Relaxed structures from a DFT study of a free-standing (001) film of 6 cation layers cut from polar orthorhombic (Pca21) ZrO2; polar axis c, 1×2 cell, with 2 × (OH⁻ added on the positive face and H⁺ added on the negative face), doped with 2 Lu for Zr and 1 O vacancy per 53 Å² cell

They can include metastable forms, forms that only their symmetry keeps from distorting, and reference structures, such as a clean host or a free molecule. Many lattices were held, and may come from another functional. Learned potentials proposed many of the starting structures, and made any amorphous part.

A film (4 H, 2 Lu, 49 O and 22 Zr atoms), relaxed in r2SCAN+rVV10:
77
Lattice="5.0622 0 0 0 10.5463 0 0 0 30.6" pbc="T T F"
H 1.575 1.905 7.007
O 2.188 1.261 7.393
H 3.504 4.761 7.421
O 2.747 4.137 7.458
O 4.713 5.987 8.102
O 0.636 8.62 8.178
O 0.315 3.195 8.316
O 4.438 0.551 8.671
Zr 3.587 2.419 8.705
Zr 1.216 4.903 8.759
Zr 1.208 10.456 8.785
Zr 4.113 7.717 8.914
O 2.411 6.502 9.767
O 2.813 9.18 9.783
O 2.224 1.281 10.017
O 2.724 3.834 10.01
O 0.429 4.619 10.699
O 4.765 7.22 10.711
O 4.578 2.053 10.821
O 0.488 9.828 10.755
Zr 3.759 0.194 11.149
Zr 3.673 5.349 11.235
Zr 1.553 8.068 11.18
Zr 1.342 2.755 11.316
O 2.391 6.613 12.428
O 2.862 9.239 12.412
O 2.354 1.31 12.513
O 2.762 3.983 12.533
O 4.718 0.588 13.149
O 4.713 5.875 13.109
O 0.444 3.25 13.208
O 0.543 8.485 13.178
Zr 3.838 7.685 13.727
Zr 1.411 10.327 13.744
Zr 3.742 2.389 13.773
Zr 1.371 5.053 13.794
O 2.36 1.18 15.031
O 2.428 6.463 14.992
O 2.838 9.098 14.993
O 2.778 3.822 15.069
O 4.736 1.882 15.597
O 0.397 4.579 15.645
O 4.765 7.185 15.641
O 0.461 9.781 15.74
Zr 1.493 7.969 16.173
Zr 3.769 0.14 16.287
Zr 1.382 2.787 16.297
Zr 3.719 5.392 16.382
O 2.399 1.398 17.541
O 2.293 6.674 17.544
O 2.679 4.031 17.633
O 2.682 9.246 17.613
O 4.733 0.633 18.091
O 0.279 3.278 18.072
O 4.671 6.029 18.197
Zr 1.406 10.427 18.78
Zr 3.703 2.429 18.911
Zr 1.202 4.958 18.988
Zr 3.57 7.64 19.012
O 0.294 8.713 19.106
O 2.291 1.172 20.052
O 2.152 6.461 20.084
O 2.662 3.755 20.153
O 2.606 9.179 20.335
O 4.747 1.621 20.633
O 0.222 4.391 20.721
O 4.466 7.036 20.843
Zr 1.029 8.054 21.223
Zr 3.603 0.181 21.477
Lu 1.421 2.613 21.479
Lu 3.422 5.295 21.461
O 0.126 9.58 22.057
O 2.107 6.946 22.642
O 2.569 1.186 22.698
O 2.512 3.982 22.91
H 2.853 3.336 23.536
H 1.979 6.917 23.593

A film (4 H, 2 Lu, 49 O and 22 Zr atoms), relaxed in r2SCAN+rVV10:
77
Lattice="5.0622 0 0 0 10.5463 0 0 0 30.5" pbc="T T F"
H 1.517 1.933 7.02
O 2.129 1.293 7.412
H 3.44 4.796 7.438
O 2.682 4.172 7.474
O 4.65 6.016 8.117
O 0.571 8.651 8.198
O 0.254 3.228 8.34
O 4.378 0.588 8.698
Zr 3.524 2.455 8.723
Zr 1.154 4.937 8.78
Zr 1.147 10.487 8.805
Zr 4.047 7.744 8.93
O 2.35 6.532 9.784
O 2.753 9.213 9.802
O 2.163 1.316 10.036
O 2.664 3.868 10.026
O 0.373 4.653 10.729
O 4.704 7.246 10.724
O 0.43 9.866 10.77
O 4.517 2.091 10.853
Zr 3.699 0.231 11.166
Zr 1.484 8.101 11.197
Zr 1.287 2.787 11.34
Zr 3.615 5.379 11.257
O 2.33 6.646 12.444
O 2.8 9.27 12.433
O 2.298 1.342 12.533
O 2.706 4.012 12.538
O 4.664 0.626 13.172
O 4.637 5.899 13.164
O 0.462 8.517 13.159
O 0.4 3.279 13.25
Zr 3.701 2.412 13.784
Zr 1.33 5.105 13.809
Zr 3.753 7.733 13.758
Zr 1.351 10.337 13.756
O 2.324 1.206 15.049
O 2.749 3.858 15.038
O 2.338 6.517 15.017
O 2.754 9.134 15.034
O 4.7 7.223 15.65
O 4.669 1.937 15.7
O 0.41 4.599 15.7
O 0.387 9.849 15.677
Zr 3.701 0.137 16.323
Zr 1.378 2.768 16.291
Zr 3.703 5.43 16.283
Zr 1.369 8.073 16.31
O 2.749 4.013 17.546
O 2.346 1.377 17.577
O 2.322 6.65 17.557
O 2.734 9.29 17.612
O 0.405 3.294 18.171
O 4.663 5.936 18.166
O 4.688 0.642 18.254
O 0.402 8.554 18.258
Zr 3.747 2.456 18.801
Zr 1.321 5.096 18.767
Zr 3.714 7.727 18.88
Zr 1.359 10.351 18.936
O 2.739 3.898 20.018
O 2.328 1.333 20.086
O 2.283 6.443 20.057
O 2.817 9.154 20.18
O 4.595 7.143 20.748
O 4.755 2.021 20.761
O 0.335 4.569 20.776
O 0.482 9.868 20.845
Lu 1.349 7.952 21.243
Lu 3.732 0.272 21.274
Zr 1.509 2.866 21.322
Zr 3.573 5.351 21.311
O 2.585 4.112 22.562
O 2.372 1.31 22.716
O 2.562 6.893 22.72
H 2.228 6.316 23.416
H 2.672 1.815 23.48

A film (4 H, 2 Lu, 49 O and 22 Zr atoms), relaxed in r2SCAN+rVV10:
77
Lattice="5.0622 0 0 0 10.5463 0 0 0 30.7" pbc="T T F"
H 1.52 1.918 7.016
O 2.133 1.274 7.4
H 3.449 4.772 7.423
O 2.691 4.149 7.46
O 4.661 5.994 8.099
O 0.58 8.63 8.186
O 0.261 3.204 8.324
O 4.385 0.564 8.68
Zr 3.533 2.431 8.71
Zr 1.162 4.914 8.764
Zr 1.154 10.466 8.792
Zr 4.053 7.722 8.912
O 2.357 6.509 9.762
O 2.761 9.19 9.786
O 2.172 1.291 10.026
O 2.672 3.844 10.013
O 0.38 4.627 10.712
O 4.71 7.223 10.707
O 4.526 2.064 10.837
O 0.436 9.844 10.757
Zr 3.708 0.205 11.155
Zr 3.622 5.355 11.239
Zr 1.491 8.078 11.178
Zr 1.295 2.762 11.326
O 2.337 6.621 12.419
O 2.807 9.246 12.413
O 2.307 1.319 12.529
O 2.714 3.987 12.53
O 4.648 5.873 13.135
O 0.473 8.496 13.15
O 4.67 0.6 13.169
O 0.402 3.249 13.23
Zr 3.761 7.704 13.734
Zr 1.365 10.314 13.747
Zr 3.707 2.387 13.779
Zr 1.33 5.073 13.792
O 2.752 3.824 15.038
O 2.35 6.482 14.981
O 2.769 9.11 15.008
O 2.331 1.181 15.058
O 4.707 7.19 15.62
O 4.68 1.905 15.697
O 0.406 4.556 15.67
O 0.405 9.832 15.68
Zr 3.724 0.115 16.311
Zr 1.373 2.753 16.297
Zr 3.697 5.389 16.27
Zr 1.385 8.025 16.275
O 2.351 6.62 17.502
O 2.341 1.349 17.603
O 2.731 3.982 17.565
O 2.77 9.254 17.564
O 4.702 5.917 18.103
O 0.374 3.233 18.18
O 0.442 8.545 18.214
O 4.662 0.596 18.338
Zr 1.313 5.031 18.839
Zr 3.756 7.664 18.779
Zr 1.399 10.351 18.839
Zr 3.697 2.475 18.878
O 2.321 6.498 19.971
O 2.757 3.881 20.084
O 2.834 9.115 20.111
O 2.291 1.21 20.168
O 0.355 4.588 20.685
O 4.69 7.179 20.671
O 4.621 1.924 20.843
O 0.507 9.808 20.83
Zr 3.823 0.113 21.152
Zr 1.412 7.884 21.18
Lu 1.381 2.893 21.321
Lu 3.547 5.463 21.412
O 2.324 6.969 22.575
O 2.61 3.914 22.796
O 3.136 10.443 22.987
H 2.359 4.276 23.649
H 3.105 9.786 23.684

A film (4 H, 2 Lu, 49 O and 22 Zr atoms), relaxed in r2SCAN+rVV10:
77
Lattice="5.0622 0 0 0 10.5463 0 0 0 30.6" pbc="T T F"
H 1.723 2.014 7.023
O 2.328 1.372 7.423
O 2.868 4.261 7.499
H 3.625 4.886 7.459
O 4.836 6.104 8.108
O 0.441 3.312 8.341
O 0.76 8.736 8.259
O 4.566 0.667 8.747
Zr 3.71 2.551 8.75
Zr 1.346 0.039 8.827
Zr 1.328 5.022 8.794
Zr 4.223 7.819 8.939
O 2.525 6.623 9.803
O 2.945 9.301 9.794
O 2.343 1.418 10.042
O 2.838 3.965 10.053
O 0.53 4.753 10.732
O 4.874 7.348 10.744
O 4.706 2.191 10.829
O 0.657 9.974 10.833
Zr 3.913 0.328 11.152
Zr 1.667 8.17 11.185
Zr 3.777 5.472 11.313
Zr 1.457 2.9 11.355
O 2.973 9.357 12.402
O 2.519 1.45 12.504
O 2.461 6.748 12.463
O 2.846 4.118 12.583
O 4.841 0.704 13.175
O 0.524 3.363 13.247
O 4.783 6.005 13.182
O 0.584 8.656 13.305
Zr 1.6 10.466 13.62
Zr 3.872 7.813 13.834
Zr 3.86 2.478 13.871
Zr 1.453 5.174 13.857
O 2.334 1.293 15.03
O 2.455 6.545 15.032
O 2.759 9.267 15.023
O 2.847 3.91 15.107
O 4.8 1.909 15.653
O 4.701 7.376 15.714
O 0.487 4.664 15.758
Zr 1.461 2.766 16.313
Zr 3.758 5.521 16.336
Lu 3.713 0.133 16.411
Lu 1.494 8.127 16.392
O 0.592 10.063 17.045
O 2.793 4.06 17.632
O 2.291 6.609 17.644
O 2.582 1.423 17.715
O 2.92 9.178 17.889
O 0.347 3.223 18.076
O 4.669 6.085 18.226
Zr 1.272 5.046 18.7
Zr 1.442 10.391 18.925
Zr 3.708 2.659 19.088
Zr 3.574 7.643 19.136
O 0.321 8.639 19.403
O 4.88 0.934 19.738
O 2.281 3.836 20.104
O 2.109 6.37 20.146
O 2.416 1.336 20.27
O 2.597 9.157 20.515
O 4.778 3.923 20.623
O 4.475 6.776 21.027
Zr 0.999 7.956 21.336
Zr 3.224 5.124 21.441
Zr 3.787 0.245 21.559
Zr 1.247 2.545 21.605
O 0.075 9.434 22.239
O 4.65 1.796 22.36
O 2.137 0.782 22.748
O 2.217 3.906 22.661
O 2.146 6.744 22.685
H 1.404 0.155 22.886
H 1.898 6.486 23.577

A film (4 H, 2 Lu, 49 O and 22 Zr atoms), relaxed in r2SCAN+rVV10:
77
Lattice="5.0622 0 0 0 10.5463 0 0 0 30.6" pbc="T T F"
H 1.635 1.91 7.022
O 2.223 1.287 7.471
O 2.742 4.193 7.539
H 3.499 4.818 7.499
O 4.724 6.03 8.171
O 0.561 8.718 8.258
O 0.325 3.237 8.448
Zr 3.577 2.502 8.798
O 4.44 0.636 8.886
Zr 1.219 4.967 8.862
Zr 1.218 10.513 8.885
Zr 4.081 7.744 8.995
O 2.399 6.558 9.834
O 2.796 9.24 9.811
O 2.217 1.379 10.084
O 2.75 3.91 10.101
O 0.448 4.686 10.808
O 4.743 7.292 10.801
O 0.541 9.934 10.899
O 4.584 2.129 11.025
Zr 3.779 0.255 11.172
Zr 1.537 8.11 11.298
Zr 1.358 2.836 11.413
Zr 3.682 5.408 11.366
O 2.904 9.316 12.407
O 2.407 1.371 12.545
O 2.34 6.618 12.491
O 2.765 4.021 12.629
O 4.699 5.881 13.235
O 0.612 8.57 13.269
O 4.694 0.588 13.427
O 0.479 3.272 13.385
Zr 1.498 10.391 13.657
Lu 3.789 7.77 13.827
Zr 3.756 2.429 13.893
Zr 1.377 5.14 13.874
O 2.222 1.279 15.066
O 2.781 3.896 15.148
O 2.367 6.52 15.127
O 2.607 9.209 15.103
O 4.65 1.942 15.831
O 0.398 4.637 15.834
O 4.703 7.341 15.9
Zr 1.346 2.777 16.309
Lu 3.642 0.088 16.369
Zr 3.684 5.462 16.392
Zr 1.441 8.054 16.408
O 0.534 9.906 16.922
O 2.416 1.357 17.676
O 2.669 4.023 17.665
O 2.196 6.619 17.693
O 2.833 9.136 17.836
O 0.31 3.197 18.276
O 4.572 5.98 18.357
Zr 3.583 2.52 18.92
Zr 1.204 5.025 18.903
Zr 1.35 10.356 18.87
Zr 3.571 7.66 19.123
O 0.37 8.554 19.311
O 4.597 0.69 19.387
O 2.182 1.345 20.24
O 2.621 3.861 20.175
O 2.166 6.415 20.206
O 2.591 9.233 20.447
O 0.166 4.429 20.812
O 4.439 7.03 21.101
Zr 1.052 8.045 21.347
Zr 3.78 0.307 21.387
Zr 3.423 5.27 21.492
Zr 1.422 2.784 21.61
O 4.678 2.011 21.805
O 0.093 9.605 22.079
O 2.175 6.888 22.738
O 2.35 1.103 22.8
O 2.455 4.071 22.764
H 2.781 1.474 23.578
H 1.865 6.516 23.569

A film (4 H, 2 Lu, 49 O and 22 Zr atoms), relaxed in r2SCAN+rVV10:
77
Lattice="5.0622 0 0 0 10.5463 0 0 0 30.5" pbc="T T F"
H 1.68 1.929 7.003
O 2.284 1.29 7.41
H 3.579 4.806 7.439
O 2.822 4.181 7.481
O 4.793 6.029 8.09
O 0.396 3.231 8.334
O 0.714 8.66 8.267
O 4.517 0.588 8.739
Zr 3.663 2.473 8.736
Zr 1.283 4.947 8.777
Zr 1.298 10.513 8.823
Zr 4.17 7.738 8.927
O 2.478 6.544 9.78
O 2.9 9.228 9.791
O 2.298 1.347 10.028
O 2.795 3.889 10.036
O 0.485 4.677 10.714
O 4.825 7.272 10.73
O 4.657 2.106 10.833
O 0.618 9.917 10.841
Zr 3.859 0.246 11.144
Zr 1.616 8.094 11.179
Zr 1.407 2.829 11.341
Zr 3.729 5.389 11.297
O 2.434 6.671 12.434
O 2.942 9.273 12.398
O 2.464 1.367 12.486
O 2.797 4.036 12.566
O 4.772 0.606 13.222
O 0.47 3.273 13.231
O 4.744 5.925 13.172
O 0.558 8.564 13.249
Zr 1.538 10.395 13.605
Zr 3.846 7.726 13.783
Zr 3.794 2.411 13.861
Zr 1.411 5.084 13.875
O 2.263 1.209 15.006
O 2.405 6.537 15
O 2.706 9.159 15.009
O 2.793 3.801 15.067
O 4.703 1.868 15.722
O 0.493 4.575 15.716
O 4.744 7.362 15.698
Zr 1.386 2.748 16.278
Zr 1.477 7.998 16.303
Lu 3.661 0.057 16.374
Lu 3.703 5.397 16.375
O 0.568 9.85 16.789
O 2.399 1.331 17.621
O 2.149 6.59 17.634
O 2.637 3.945 17.655
O 2.817 9.082 17.759
O 0.26 3.204 18.223
O 4.571 6.007 18.349
Zr 1.197 5.027 18.836
Zr 1.304 10.328 18.766
Zr 3.587 2.49 18.931
O 4.497 0.557 19.145
Zr 3.537 7.632 19.068
O 0.339 8.529 19.27
O 2.064 1.317 20.148
O 2.568 3.868 20.143
O 2.127 6.424 20.161
O 2.552 9.235 20.373
O 0.14 4.517 20.816
O 4.357 7.082 21.114
Zr 3.691 0.262 21.248
O 4.534 2.071 21.235
Zr 0.989 8.048 21.282
Zr 1.347 2.805 21.474
Zr 3.365 5.283 21.468
O 0.079 9.69 21.978
O 2.335 1.152 22.691
O 2.392 4.048 22.704
O 2.096 6.891 22.7
H 2.726 1.536 23.484
H 1.741 6.487 23.497

A film (4 H, 2 Lu, 49 O and 22 Zr atoms), relaxed in r2SCAN+rVV10:
77
Lattice="5.0622 0 0 0 10.5463 0 0 0 30.4" pbc="T T F"
H 1.74 1.927 6.977
O 2.377 1.287 7.33
O 2.97 4.157 7.406
H 3.725 4.782 7.353
O 4.97 6.053 7.957
O 0.518 3.22 8.199
O 4.675 0.549 8.435
O 1.007 8.577 8.433
Zr 3.8 2.425 8.633
Zr 1.407 4.905 8.677
Zr 4.339 7.725 8.85
Zr 1.42 10.543 8.771
O 2.661 6.512 9.658
O 3.13 9.246 9.749
O 2.46 1.305 9.949
O 2.897 3.85 9.96
O 4.816 2.017 10.633
O 0.556 4.666 10.598
O 4.955 7.258 10.669
O 0.725 9.878 10.85
Zr 1.792 8.078 10.918
Zr 3.946 0.24 11.185
Zr 3.813 5.383 11.23
Zr 1.506 2.811 11.269
O 2.394 6.673 12.315
O 2.492 1.347 12.402
O 2.925 9.2 12.381
O 2.844 4.08 12.48
O 4.804 0.593 13.117
O 0.523 3.315 13.087
O 4.739 6.005 13.114
Zr 1.543 10.417 13.583
Zr 1.396 5.068 13.704
Lu 3.785 2.452 13.844
Zr 3.767 7.732 13.813
O 0.504 8.632 13.948
O 2.348 6.516 14.928
O 2.168 1.228 14.976
O 2.756 9.197 15.004
O 2.656 3.907 15.05
O 0.275 4.569 15.654
O 4.631 1.869 15.795
O 4.559 7.219 15.853
Zr 1.315 8.074 16.131
Zr 1.292 2.74 16.235
Zr 3.581 5.389 16.299
Lu 3.583 0.09 16.369
O 0.462 9.841 16.762
O 2.016 6.58 17.497
O 2.273 1.351 17.592
O 2.571 3.979 17.583
O 2.677 9.072 17.693
O 0.195 3.209 18.216
O 4.4 5.926 18.283
Zr 1.198 10.313 18.716
Zr 1.094 5.046 18.754
Zr 3.51 2.481 18.887
Zr 3.412 7.63 18.961
O 4.371 0.536 19.056
O 0.212 8.505 19.199
O 1.948 1.306 20.098
O 2.451 3.868 20.065
O 2.009 6.431 20.066
O 2.435 9.224 20.301
O 0.032 4.526 20.785
O 4.226 7.082 21.041
O 4.41 2.067 21.111
Zr 3.563 0.254 21.185
Zr 0.862 8.033 21.205
Zr 1.229 2.809 21.395
Zr 3.25 5.28 21.391
O 5.033 9.692 21.895
O 2.231 1.16 22.633
O 2.288 4.039 22.63
O 1.964 6.868 22.62
H 2.617 1.554 23.423
H 1.595 6.429 23.391

A film (4 H, 2 Lu, 49 O and 22 Zr atoms), relaxed in r2SCAN+rVV10:
77
Lattice="5.0622 0 0 0 10.5463 0 0 0 31.1" pbc="T T F"
H 1.907 1.485 7.001
O 2.165 1.253 7.898
H 3.222 5.007 7.911
O 2.472 4.407 8.077
O 0.009 9.139 8.185
O 4.847 6.284 8.432
O 5.052 3.5 8.738
Zr 3.337 2.657 9.124
Zr 1.049 10.431 9.191
Zr 0.963 5.081 9.495
Zr 4.128 7.83 9.46
O 4.571 1.063 9.73
O 2.542 9.212 10.069
O 2.55 6.546 10.348
O 2.211 1.337 10.544
O 2.616 3.857 10.62
O 0.045 9.245 10.762
O 0.002 6.69 10.97
O 0.165 4.129 11.321
Zr 3.7 0.165 11.507
Zr 1.474 8.029 11.749
Zr 3.636 5.349 11.883
Zr 1.414 2.67 12.05
O 0.293 0.926 12.403
O 2.835 9.272 12.734
O 2.296 6.566 12.992
O 2.754 1.322 13.095
O 2.712 3.939 13.161
O 0.45 8.659 13.436
O 4.7 5.886 13.673
O 0.444 3.149 13.974
Zr 1.328 10.485 14.116
Lu 3.721 7.807 14.318
Zr 1.347 5.101 14.418
Zr 3.756 2.367 14.643
O 4.595 0.309 14.868
O 2.391 9.185 15.522
O 2.096 1.322 15.599
O 2.346 6.504 15.618
O 2.756 3.903 15.678
O 0.369 4.659 16.321
O 4.68 7.411 16.304
O 4.514 2.082 16.691
Lu 3.668 0.035 16.817
Zr 1.319 2.798 16.918
Zr 3.665 5.505 16.914
Zr 1.397 8.085 16.962
O 0.51 9.869 17.549
O 2.376 1.333 18.189
O 2.676 4.058 18.17
O 2.24 6.64 18.204
O 2.864 9.136 18.332
O 4.641 6.044 18.828
O 0.376 3.265 18.896
Zr 3.617 2.498 19.358
Zr 1.405 10.364 19.418
Zr 1.258 5.077 19.468
Zr 3.627 7.703 19.656
O 4.666 0.732 19.927
O 0.436 8.556 19.865
O 2.751 3.885 20.673
O 2.255 6.452 20.734
O 2.275 1.38 20.756
O 2.664 9.26 20.971
O 0.295 4.499 21.389
O 4.514 7.059 21.636
Zr 3.872 0.358 21.919
Zr 1.128 8.066 21.894
Zr 3.519 5.286 22.019
Zr 1.521 2.818 22.125
O 4.794 2.033 22.379
O 0.176 9.637 22.602
O 2.441 1.143 23.323
O 2.571 4.081 23.288
O 2.252 6.893 23.269
H 2.876 1.526 24.093
H 1.953 6.512 24.099

A film (4 H, 2 Lu, 49 O and 22 Zr atoms), relaxed in r2SCAN+rVV10:
77
Lattice="5.0622 0 0 0 10.5463 0 0 0 30.9" pbc="T T F"
H 0.205 3.915 6.996
O 2.88 9.713 7.806
H 3.608 10.38 7.787
O 2.92 6.418 7.944
O 0.207 4.018 7.95
O 4.879 0.955 8.379
O 0.455 8.474 8.42
Zr 3.627 7.919 8.898
Zr 1.188 10.26 8.991
Lu 1.297 5.557 9.072
Lu 4.087 2.715 9.284
O 2.356 1.355 10.094
O 2.605 4.093 10.085
O 2.66 9.207 10.328
O 2.462 6.728 10.42
O 4.949 6.924 10.468
O 0.139 4.293 10.608
O 0.258 9.762 10.891
O 4.741 1.87 11.117
Zr 3.72 5.464 11.446
Zr 3.618 0.172 11.501
Zr 1.446 2.834 11.451
Zr 1.33 8.067 11.549
O 2.751 4.015 12.719
O 2.291 1.371 12.754
O 2.722 9.28 12.834
O 2.35 6.64 12.857
O 4.774 5.989 13.231
O 0.403 3.343 13.405
O 0.36 8.568 13.405
O 4.639 0.62 13.481
Zr 3.742 2.446 14.005
Zr 1.375 5.098 14.051
Zr 3.709 7.72 14.078
Zr 1.332 10.368 14.069
O 2.337 1.226 15.314
O 2.763 3.853 15.303
O 2.377 6.465 15.366
O 2.763 9.119 15.393
O 4.702 1.94 15.902
O 4.756 7.15 15.858
O 0.398 9.843 15.938
O 0.394 4.584 15.955
Zr 3.727 0.155 16.567
Zr 1.37 2.786 16.557
Zr 3.719 5.429 16.626
Zr 1.367 8.027 16.595
O 2.359 1.396 17.845
O 2.729 4.019 17.863
O 2.358 6.683 17.909
O 2.771 9.318 18.021
O 0.339 8.523 18.31
O 4.754 0.734 18.372
O 0.353 3.32 18.469
O 4.671 5.997 18.533
Zr 3.718 2.416 19.09
Zr 1.324 5.118 19.102
Zr 1.32 10.333 19.103
Zr 3.744 7.792 19.293
O 2.675 3.814 20.342
O 2.331 1.205 20.388
O 2.269 6.406 20.42
O 4.965 9.531 20.439
O 2.452 9.14 20.765
O 4.76 1.718 21.133
O 0.201 4.397 21.121
O 4.613 7.05 21.153
Zr 1.47 2.774 21.641
Zr 3.773 0.057 21.7
Zr 3.453 5.286 21.662
Zr 0.936 8.236 21.866
O 2.275 1.107 22.938
O 2.509 4.005 22.876
O 2.247 6.933 22.977
O 4.895 9.467 22.972
H 2.329 1.231 23.889
H 2.152 6.7 23.904

A film (4 H, 2 Lu, 49 O and 22 Zr atoms), relaxed in r2SCAN+rVV10:
77
Lattice="5.0622 0 0 0 10.5463 0 0 0 30.6" pbc="T T F"
H 4.295 5.598 7.02
H 1.414 2.348 7.446
O 2.141 1.683 7.495
O 4.578 6.246 7.665
O 0.173 3.532 8.074
O 0.976 8.717 8.051
O 4.481 0.539 8.367
Zr 3.782 2.411 8.744
Lu 4.113 8.046 8.732
Zr 1.291 10.526 8.703
Lu 1.049 5.314 8.986
O 2.698 3.968 9.78
O 2.549 6.675 9.811
O 2.832 9.327 9.895
O 2.306 1.31 10.056
O 5.026 7.017 10.315
O 0.385 9.8 10.563
O 4.7 2.008 10.655
O 0.361 4.556 10.79
Zr 1.536 8.136 11.092
Zr 3.742 0.213 11.206
Zr 1.421 2.814 11.248
Zr 3.666 5.483 11.175
O 2.783 4.041 12.442
O 2.384 6.689 12.419
O 2.376 1.395 12.531
O 2.814 9.304 12.468
O 0.441 8.575 13.03
O 4.745 0.678 13.105
O 4.715 5.97 13.06
O 0.463 3.293 13.206
Zr 1.37 5.118 13.729
Zr 3.794 7.753 13.734
Zr 1.396 10.361 13.736
Zr 3.761 2.463 13.764
O 2.374 1.224 15.038
O 2.78 3.881 15.011
O 2.387 6.496 14.991
O 2.799 9.138 15.056
O 4.72 1.946 15.63
O 4.764 7.19 15.558
O 0.415 9.855 15.578
O 0.423 4.609 15.667
Zr 3.758 0.153 16.28
Zr 1.395 2.8 16.259
Zr 3.73 5.456 16.284
Zr 1.395 8.05 16.259
O 2.381 1.411 17.552
O 2.764 4.037 17.55
O 2.377 6.695 17.564
O 2.786 9.329 17.702
O 0.357 8.554 17.973
O 4.777 0.744 18.075
O 0.387 3.329 18.169
O 4.691 6.017 18.213
Zr 3.742 2.436 18.785
Zr 1.348 5.135 18.773
Zr 1.346 10.349 18.803
Zr 3.777 7.803 18.968
O 2.689 3.831 20.028
O 2.357 1.222 20.085
O 2.288 6.423 20.089
O 4.981 9.534 20.121
O 2.469 9.156 20.452
O 4.785 1.725 20.824
O 0.215 4.408 20.815
O 4.631 7.061 20.831
Zr 1.489 2.79 21.331
Zr 3.469 5.301 21.342
Zr 3.794 0.068 21.39
Zr 0.957 8.243 21.548
O 2.3 1.121 22.628
O 2.53 4.022 22.562
O 2.268 6.939 22.656
O 4.92 9.474 22.656
H 2.353 1.242 23.58
H 2.163 6.688 23.578

A film (4 H, 2 Lu, 49 O and 22 Zr atoms), relaxed in r2SCAN+rVV10:
77
Lattice="5.0622 0 0 0 10.5463 0 0 0 31" pbc="T T F"
H 2.995 0.664 7.014
O 2.856 4.577 7.836
H 3.577 5.241 7.841
O 2.752 1.012 7.874
O 5.042 9.308 8.237
O 0.517 3.292 8.523
O 4.845 6.343 8.584
Lu 3.606 2.726 8.921
Zr 1.212 5.032 9.078
Lu 1.181 0.182 9.224
Zr 4.163 8.077 9.424
O 2.384 6.671 10.214
O 2.628 9.344 10.186
O 2.464 1.448 10.408
O 2.679 3.988 10.392
O 4.961 1.63 10.568
O 0.164 9.561 10.843
O 0.29 4.52 11.004
O 4.761 7.173 11.227
Zr 3.7 0.25 11.548
Zr 1.357 2.802 11.572
Zr 3.64 5.441 11.589
Zr 1.493 8.084 11.605
O 2.787 9.288 12.831
O 2.362 1.378 12.892
O 2.741 4.001 12.899
O 2.319 6.625 12.872
O 4.77 0.708 13.354
O 0.381 3.283 13.486
O 0.456 8.579 13.546
O 4.663 5.884 13.568
Zr 3.783 7.702 14.123
Zr 1.385 10.371 14.137
Zr 3.718 2.462 14.154
Zr 1.35 5.073 14.157
O 2.377 1.205 15.43
O 2.741 3.844 15.443
O 2.363 6.48 15.415
O 2.809 9.126 15.436
O 4.733 1.913 15.976
O 4.74 7.184 15.983
O 0.425 9.868 15.992
O 0.393 4.566 16.083
Zr 1.386 8.043 16.643
Zr 3.753 0.133 16.679
Zr 1.373 2.773 16.69
Zr 3.713 5.448 16.693
O 2.387 1.394 17.954
O 2.755 4.027 17.969
O 2.359 6.688 17.974
O 2.781 9.315 18.095
O 0.35 8.543 18.372
O 4.78 0.745 18.464
O 0.377 3.314 18.586
O 4.678 6.003 18.619
Zr 3.73 2.424 19.203
Zr 1.339 5.129 19.182
Zr 1.335 10.33 19.197
Zr 3.768 7.789 19.364
O 2.674 3.822 20.441
O 2.339 1.211 20.487
O 2.274 6.414 20.499
O 4.967 9.527 20.517
O 2.457 9.145 20.847
O 4.767 1.717 21.225
O 0.198 4.398 21.23
O 4.619 7.052 21.231
Zr 1.473 2.782 21.739
Zr 3.778 0.056 21.788
Zr 3.454 5.292 21.754
Zr 0.943 8.234 21.945
O 2.286 1.109 23.03
O 2.513 4.012 22.973
O 2.256 6.936 23.06
O 4.906 9.465 23.053
H 2.342 1.229 23.982
H 2.156 6.701 23.986
